Simulation summary

Compound  System  Method  Remark  Result
missing O atom near the interface of a Si4O5N2 film on Si(001)  0.3 Å into the amorphous Si4O5N2 from interface 1, total charge 0, reaction: Si-Si + H2S → Si-SH + H-Si  r2SCAN+rVV10  one path at one site in one model; not checked against measurements  forward barrier 2.16 eV; reverse barrier 2.19 eV; reaction energy (final less initial state) -0.03 eV
missing N atom near the interface of an Al2SiO5 film on GaN(0001)  4.1 Å into the GaN from interface 1, the Ga face, (0001), of GaN against Al2SiO5, total charge +1, reaction: the N vacancy + H2 → 2 H on its cations  r2SCAN  one path at one site in one model; the H2 is bound to the site; the start is hardly a minimum; the climb out of an intermediate well exceeds this barrier; more than one step, with one saddle converged; not checked against measurements  forward barrier 0.03 eV
near-interfacial In DB backed by one O and two P in the Al2O3/InP(001) heterostructure (In-terminated substrate)  0.4 Å into the InP from interface 2, the lower cation-terminated (001) face of InP against Al2O3, total charge +1, reaction: In-H + H on an anion → bare In + H2  HSE06  one path at one site in one model; not checked against measurements  forward barrier 0.75 eV
O monovacancy close to the am-SiO2/beta-Ga2O3(-201) heterointerface  5.1 Å into the amorphous SiO2 from interface 1, total charge 0, reaction: Si-Si + a free H atom → Si• + H-Si, or a bridge of H  r2SCAN  one path at one site in one model; the start is hardly a minimum; not checked against measurements  forward barrier 0.02 eV; reaction energy (final less initial state) -1.28 eV